Calculated properties

Task: estimate the LDA result for a (11-20) slab of KMg2Cd2As3 in R-3m, No. 166 (6.6 Å film).
Answer: electron affinity (EA) 4.00 eV

Q: What does SOGGA give for a sheet of GaSe in C2/m (2 layers)?
A: The electron affinity (EA) is 3.75 eV.
In experiments on GaSe (phase not stated), the electron affinity is 3.35 eV.

Task: estimate the SCAN+rVV10 result for a (001) slab of NiGaO3 (about 9 Å thick ({0001} on the underlying hexagonal axes), with In for the outermost Ga).
Answer: electron affinity (EA) 4.12 eV

Q: What does r2SCAN+D3(BJ) give for a sheet of TaVMo2O11 in R3m (1 layer) (remark: doubtful)?
A: The electron affinity (EA) is 7.41 eV.

Q: What does HSE06 give for a (001) slab of SrAuP in P213, No. 198 (13.1 Å film)?
A: The electron affinity (EA) is 3.44 eV.

Task: estimate the MS2 result for a nanosheet of Pt3Se4Te2 (remark: doubtful).
Answer: electron affinity (EA) 3.98 eV

Q: What does r2SCAN give for the (010) surface of SrO2 in C2/c (7.6 Å film)?
A: The electron affinity (EA) is 1.11 eV.

Q: What does r2SCAN give for a (001) slab of RbSb in P212121, No. 19 (19.1 Å film)?
A: The electron affinity (EA) is 1.25 eV.

Q: What does TASK give for a sheet of ScAgP2Se6 in P-31c (2 layers)?
A: The electron affinity (EA) is 3.58 eV.

Task: estimate the PBEsol result for a (100) slab of MgGaAs in C2, No. 5 (14.8 Å film).
Answer: electron affinity (EA) 4.43 eV

Task: estimate the r2SCAN result for a (010) slab of Ag2HgGeS3Se in Cm, No. 8 (4.0 Å film).
Answer: electron affinity (EA) 3.98 eV

Task: estimate the LDA result for a (100) slab of Zn2Ge3O8 in C2/m, No. 12 (14.4 Å film).
Answer: electron affinity (EA) 4.27 eV

Task: estimate the HSE06 result for a (110) slab of Pb3Sn2S3Se2 in I4mm, No. 107 (5.9 Å film).
Answer: electron affinity (EA) 2.73 eV

Q: What does LDA give for the (010) surface of Cs2PdTe2 in Immm (16.4 Å film)?
A: The electron affinity (EA) is 3.26 eV.

Q: What does HSE06 give for a nanosheet of GaAlSe3?
A: The electron affinity (EA) is 4.22 eV.

Task: estimate the HISS result for the (010) surface of MnGa2O4 in C2/m (7.5 Å film) (remark: not the ground state).
Answer: electron affinity (EA) 2.98 eV

Task: estimate the HSE06 result for a (010) slab of Sr2PdO4 in Pbam, No. 55 (9.8 Å film).
Answer: electron affinity (EA) 2.51 eV

Task: estimate the HSE06 result for a (100) slab of Na2CdTiO4 in I-4, No. 82 (12.7 Å film).
Answer: electron affinity (EA) 3.15 eV

Q: What does HSE06@PBE give for a nanosheet of AgP2BiSe6 in R-3, No. 148 (1 layer) (remark: doubtful)?
A: The electron affinity (EA) is 3.75 eV.

Task: estimate the rev-vdW-DF2 result for a (100) slab of BaCuBSe3 in C2/m, No. 12 (5.1 Å film).
Answer: electron affinity (EA) 3.14 eV

Q: What does LDA give for a (11-20) slab of KScSe2 (about 14 Å thick (on the ordered crystal's own axes), with Rb for the outermost K)?
A: The electron affinity (EA) is 2.87 eV.

Task: estimate the HSE12 result for a (010) slab of SrCuInSe3 in P21/m, No. 11 (8.1 Å film).
Answer: electron affinity (EA) 3.38 eV

Q: What does HSE06 give for a (010) slab of strontium iron niobate in P21/c, No. 14 (5.6 Å film) (remark: not the ground state)?
A: The electron affinity (EA) is 1.87 eV.

Q: What does PBEsol give for a (11-20) slab of KCuCl2 (about 10 Å thick (on the ordered crystal's own axes), with Rb for the outermost K)?
A: The electron affinity (EA) is 2.05 eV.